Computed values

| formula | symmetry | method | calculated VBM–CBM gap [eV] |
|---|---|---|---|
| Ca$_5$PdAu$_4$ | P4/mmm | HSE | 0.00 |